## reconstructed OH-terminated amorphous Al₂O₃ surface with 7.2 HF/nm² added, recoil ejection of AlF2 from the surface, single-trajectory MD, 11.28 eV recoil of the whole AlF₂ group along the outward surface normal, 1 Al-O and 2 Al-F bonds to the surface, Al 1.99 Å below the highest atom, 1.11 nm² cell, 0 K, departing fragment including ligands taken along by the kicked atoms and excluding any that broke off
r2SCAN molecular dynamics results
remark: may be off, as the trajectory didn't conserve energy well; a learned potential made the glass
out-of-plane kinetic energy of the departing fragment at 104.8 fs: 1.98 eV
out-of-plane kinetic energy of the departing fragment at 125.8 fs: 1.56 eV
out-of-plane kinetic energy of the departing fragment at 149.8 fs: 1.60 eV
out-of-plane kinetic energy of the departing fragment at 173.54 fs: 1.41 eV